Simulation summary

* YAG (Y3Al5O12), C-for-Y substitution: HSE06 distance from the C atom to its nearest neighbour, O (charge +1) 1.28 Å, displacement of the C atom from the lattice site (charge +1) 1.59 Å, distance from the C atom to its nearest neighbour, O (charge 0) 1.37 Å, displacement of the C atom from the lattice site (charge 0) 1.32 Å, distance from the C atom to its nearest neighbour, O (charge -1) 1.38 Å, displacement of the C atom from the lattice site (charge -1) 0.86 Å
* MgO, C-for-Mg substitution: DD-RSH-CAM distance from the C atom to its nearest neighbour, O (charge -2) 1.32 Å, displacement of the C atom from the lattice site (charge -2) 1.59 Å, distance from the C atom to its nearest neighbour, O (charge -3) 1.40 Å, displacement of the C atom from the lattice site (charge -3) 1.99 Å, distance from the C atom to its nearest neighbour, O (charge -4) 1.55 Å, displacement of the C atom from the lattice site (charge -4) 1.99 Å
* baddeleyite-type HfO2, C-for-O substitution, at the 4e position, surrounded by 3 hafnium and 1 oxygen atoms averaging 2.19 Å away: r2SCAN (remark: this charge state isn't settled) distance from the C atom to its nearest neighbour, O (charge +4) 1.31 Å, displacement of the C atom from the lattice site (charge +4) 1.15 Å, distance from the C atom to its nearest neighbour, O (charge +3) 1.39 Å, displacement of the C atom from the lattice site (charge +3) 1.02 Å, distance from the C atom to its nearest neighbour, Hf (charge -2) 2.00 Å, displacement of the C atom from the lattice site (charge -2) 0.22 Å
* α-quartz SiO2 in P3221, C on Si's site: r2SCAN distance from the C atom to its nearest neighbour, O (charge +1) 1.27 Å, displacement of the C atom from the lattice site (charge +1) 0.72 Å, distance from the C atom to its nearest neighbour, O (charge -2) 1.43 Å, displacement of the C atom from the lattice site (charge -2) 0.22 Å
* tausonite (SrTiO3), C-for-Ti substitution: HSE06 distance from the C atom to its nearest neighbour, O (charge +4) 1.27 Å, displacement of the C atom from the lattice site (charge +4) 1.06 Å, distance from the C atom to its nearest neighbour, O (charge 0) 1.28 Å, displacement of the C atom from the lattice site (charge 0) 1.04 Å
* rhombohedral Pb2ZrTiO6 in #160, C-for-Pb substitution, at the 3a Wyckoff position with 9 O nearest neighbours, average distance 2.77 Å: DD-RSH-CAM (remark: this charge state isn't settled) distance from the C atom to its nearest neighbour, O (charge +2) 1.26 Å, displacement of the C atom from the lattice site (charge +2) 1.59 Å, distance from the C atom to its nearest neighbour, O (charge -1) 1.28 Å, displacement of the C atom from the lattice site (charge -1) 1.63 Å, distance from the C atom to its nearest neighbour, O (charge -4) 1.44 Å, displacement of the C atom from the lattice site (charge -4) 2.39 Å
* rutile TiO2 in #136, C-for-Ti substitution: DD-RSH-CAM distance from the C atom to its nearest neighbour, O (charge +4) 1.28 Å, displacement of the C atom from the lattice site (charge +4) 1.15 Å, distance from the C atom to its nearest neighbour, O (charge 0) 1.28 Å, displacement of the C atom from the lattice site (charge 0) 1.13 Å
* tetragonal BaTiO3 in P4mm, C on Ba's site: HSE06 (remark: the perfect host is probably unstable at 0 K) distance from the C atom to its nearest neighbour, O (charge +2) 1.27 Å, displacement of the C atom from the lattice site (charge +2) 1.71 Å, distance from the C atom to its nearest neighbour, O (charge 0) 1.35 Å, displacement of the C atom from the lattice site (charge 0) 1.32 Å